Calculated properties

compound & symmetry & functional & result & expt. \\
\hline
AlInP$_{2}$ & I-42d & r2SCAN+rVV10 & ρ$_{calc}$ 3.72 g/cc; energy relative to competing phases -2 meV atom⁻¹; E$_{coh}$ 3.91 eV atom⁻¹ & - \\
GeTi$_{2}$ & I4/mmm & PBEsol & ρ$_{calc}$ 5.93 g/cc; energy relative to competing phases 32 meV atom⁻¹; DOS(E$_{F}$) 0.96 per eV per atom & - \\
sodium antimony disulfide & R-3m & r2SCAN & ρ$_{calc}$ 3.80 g/cc; energy relative to competing phases 64 meV atom⁻¹; E$_{coh}$ 3.13 eV atom⁻¹ & NaSbS2 (β, NaCl type, high-temperature modification, Fm-3m): density = 3.6 g/cm³ (X-ray density) \\
CaO$_{2}$Pd & C2/m & r2SCAN & ρ$_{calc}$ 5.65 g/cc; energy relative to competing phases 107 meV atom⁻¹; E$_{coh}$ 4.83 eV atom⁻¹ & - \\
Sc2GaAl & Amm2 & r2SCAN & ρ$_{calc}$ 3.92 g/cc; energy relative to competing phases 51 meV atom⁻¹; E$_{coh}$ 4.17 eV atom⁻¹; DOS(E$_{F}$) 0.62 per eV per atom & - \\
molybdenum monoxide & P4$_{2}$/mmc & r2SCAN+U & ρ$_{calc}$ 6.50 g/cc & - \\
Ba$_{6}$BrNSn$_{2}$ & I4/m & r2SCAN & ρ$_{calc}$ 4.90 g/cc; energy relative to competing phases 38 meV atom⁻¹; E$_{coh}$ 3.49 eV atom⁻¹ & - \\
Na4NiRuO6 & C2 & r2SCAN+U & ρ$_{calc}$ 4.45 g/cc; energy relative to competing phases 25 meV atom⁻¹ & - \\
π-phase Cr$_{3}$NNi$_{2}$ & - & r2SCAN & ρ$_{calc}$ 7.38 g/cc; E$_{coh}$ 4.31 eV atom⁻¹; DOS(E$_{F}$) 0.661 per eV per atom & - \\
N$_{4}$WZn$_{3}$ & P-43m & r2SCAN & ρ$_{calc}$ 7.47 g/cc; energy relative to competing phases 28 meV atom⁻¹; E$_{coh}$ 4.33 eV atom⁻¹ & - \\
Au$_{2}$Ge$_{2}$Sr & I4/mmm & r2SCAN & ρ$_{calc}$ 9.71 g/cc; E$_{coh}$ 3.79 eV atom⁻¹; DOS(E$_{F}$) 0.299 per eV per atom & density = 9.89 g/cm³ (ThCr2Si2 type, X-ray density, X-ray diffraction) \\
AlLiSn$_{3}$ & P-4m2 & r2SCAN+rVV10 & ρ$_{calc}$ 4.77 g/cc; energy relative to competing phases 58 meV atom⁻¹; E$_{coh}$ 3.23 eV atom⁻¹; DOS(E$_{F}$) 0.05 per eV per atom & - \\
In2AlSb3 & I-4m2 & r2SCAN+rVV10 & ρ$_{calc}$ 5.26 g/cc; energy relative to competing phases 9 meV atom⁻¹; E$_{coh}$ 3.09 eV atom⁻¹ & - \\
O$_{18}$Pb$_{2}$SnSr$_{3}$Ti$_{6}$ & Amm2 & r2SCAN & ρ$_{calc}$ 5.82 g/cc; energy relative to competing phases 23 meV atom⁻¹; E$_{coh}$ 6.10 eV atom⁻¹ & - \\
ZnBe31O32 & P3m1 & r2SCAN & ρ$_{calc}$ 3.18 g/cc; energy relative to competing phases 14 meV atom⁻¹; E$_{coh}$ 6.21 eV atom⁻¹ & - \\
NaNbO3 & R3c & PBEsol & ρ$_{calc}$ 4.56 g/cc; energy relative to competing phases -45 meV atom⁻¹ & NaNbO3 (orthorhombic, Pbcm): density = 4.55 g/cm³ \\